Computed values

Ti(HN(CH3)2)(N(CH3)2)2Cp(NH) adsorbed on N/Ti-terminated TiN(100) | rev-vdW-DF2 | nearest surface N distance from adsorbate Ti: 2.05 Å | shortest Ti(adsorbate)–Ti(surface) bond length: 2.88 Å | nearest surface Ti distance from adsorbate N: 1.98 Å | nearest surface Ti distance from adsorbate C: 2.65 Å | maximum Ti-N bond length within the adsorbate: 2.60 Å | maximum C-N bond length within the adsorbate: 1.48 Å